Computed values

* Mo2CoNi(1 0 0) surface [I4/mmm, tetragonal], 3.7-Å-thick slab: SCAN+rVV10 spin polarization around the Fermi energy -12.17 %, highest spin moment of any atom 1.571 Bohr magnetons
* Ni2RhAl4 [I4/mmm, tetragonal]: PBEsol+DMFT largest screened d-shell local moment in the paramagnetic phase 0.195 Bohr magnetons, highest instantaneous on-site magnetic moment of the d electrons 1.222 Bohr magnetons, QP mass enhancement 1.288